Calculated properties

crystal & symmetry & system & theory & remark & result \\
\hline
Sn3Pb2Si3 & P3m1 & - & r²SCAN & - & atomic volume 30.5 Å3/atom \\
CoPtCuAl6 & P4mm & - & r²SCAN & - & density of states N(E) averaged over approximately E$_{F}$ ± 0.2 eV 0.458 states/eV per atom \\
CsAuBr2 & P4/nmm & - & optB88-vdW & - & m$_{e}$* 0.20 m_0 \\
CdMnSi & P4/nmm & - & r²SCAN & - & density of states N(E) averaged over approximately E$_{F}$ ± 0.4 eV 0.493 states/eV per atom; highest spin magnetic moment among all atomic sites 2.547 μ_B \\
TiNb$_{2}$Ru$_{4}$Al & R$\bar{3}$m & (0001) in-plane biaxial strain of -1% & SevenNet-0 (machine-learned potential) & - & atomic volume 15.1 Å3/atom \\
IBr$_{3}$ & P$\bar{1}$ & - & DD-r2SCANH & - & calculated smallest direct gap 2.861 eV \\
Li$_{2}$CrBr$_{4}$ & C2/m & (010) in-plane biaxial strain of -0.8% & HSE & - & calculated band-gap energy 2.89 eV \\
LuNi$_{2}$Al$_{5}$ & Immm & - & SCAN+rVV10 & doubtful: it includes the strain energy of another functional's geometry & E$_{form}$ -0.60 eV per atom \\